Simulation summary

According to HSE06, CaSi$_{2}$Al$_{2}$ (P4/nmm) (on the lattice of CaGa2Al2) has a calculated bandgap of 0.00 eV. When unstrained CaSi2Al2 (CaSi2Al2 type, P-3m1) is measured, the band gap is 0 eV (a metal, no gap).
According to PBEsol, BNbO$_{4}$ (F-43m) (remark: without LO-TO splitting) has a highest optical phonon frequency at Γ of 1119 cm⁻¹.
At the HSEsol level, GaIn$_{4}$As$_{3}$Sb$_{2}$ (R3m) shows an atomic volume of 28.9 Å^3/atom.
At the PET-OMAD-S (machine-learned potential) level, MgCdSSe (Pmm2) (at 1.5 GPa) shows an atomic volume of 24.6 Å^3/atom.
According to TM, Hf$_{2}$MoPt (P4/mmm) has an electronic DOS in a window of about ±0.2 eV centered on the Fermi energy of 0.699 states/eV per atom and an average Fermi velocity of 4.085 10⁵ m/s.
According to LDA, PbCd$_{5}$Te$_{3}$S$_{3}$ (P1) (remark: doubtful: it includes the strain energy of another functional's geometry) has a formation energy per atom of -0.45 eV per atom.
According to HSE06+D3(BJ), SnS$_{2}$ (P2$_{1}$/c) has a lowest ω$_{opt}$(Γ) (< 0 if imaginary) of 38.07 cm⁻¹.
According to optB88-vdW, Sr$_{4}$S$_{2}$BrCl$_{3}$ (Cm) has an atomic volume of 29.8 Å^3/atom.
According to HISS, Pd$_{2}$Cu$_{2}$Sn (I4mm) (on the lattice of Au2Cu2Sn) has a calculated bandgap of 0.00 eV.
At the PBEsol level, LuZrTi$_{2}$P$_{2}$ (I4mm) (+1.5% biaxial strain in the (001) plane) shows an electronic DOS in a window of about ±0.2 eV centered on the Fermi energy of 0.772 states/eV per atom, an energy relative to the unstrained structure of 6.593 meV per atom and an average of the two in-plane principal stresses (tension taken as positive) of 4.071 GPa.
At the LDA (VWN) level, ScPt$_{2}$Zn (I4/mmm) (-0.75% uniaxial strain along [100]) shows an electronic DOS in a window of about ±0.2 eV centered on the Fermi energy of 0.293 states/eV per atom and an average Fermi velocity of 7.335 10⁵ m/s.
According to r2SCAN, Li$_{2}$SiSe$_{3}$ (Imm2) has a direction-averaged hole mass m$_{h}$ (harmonic mean) of 0.877 m_e.
According to PBEsol, SrSc$_{2}$HfO$_{6}$ (P-3m1) (remark: without LO-TO splitting) has a highest optical phonon frequency at Γ of 796 cm⁻¹.
At the PBEsol level, La$_{5}$Ag (P4/mmm) (+2% biaxial strain in the (110) plane) shows an electronic DOS in a window of about ±0.2 eV centered on the Fermi energy of 1.437 states/eV per atom, an energy relative to the unstrained structure of 3.971 meV per atom and an average of the two in-plane principal stresses (tension taken as positive) of 0.914 GPa.
At the PET-OMat-S (machine-learned potential) level, LiSiNO (R3m) shows an atomic volume of 9.7 Å^3/atom.
At the r²SCAN+D4 level, CsKH$_{2}$ (R3m) (remark: without LO-TO splitting) shows a highest optical phonon frequency at Γ of 773 cm⁻¹.